Formula, Symmetry, Method, Gap slope with pressure [meV/GPa], Calculated gap slope with log volume [eV], Calculated least direct gap slope with log volume [eV], Hydrostatic bulk modulus [GPa]
Bi2Ge2S5, P-3m1, r2SCAN+rVV10, -71.1, 2.79, 3.72, 39.3
CdZnGe2As4, I-4, DFT-r2SCAN, 90.2, -5.89, -5.89, 65.3
Si(SeO3)2, P21/c, DFT-r2SCAN, -55.9, 2.82, 2.01, 50.4
SrAl2Sb2O7, R32, DFT-r2SCAN, -45.0, 2.84, 1.34, 63.2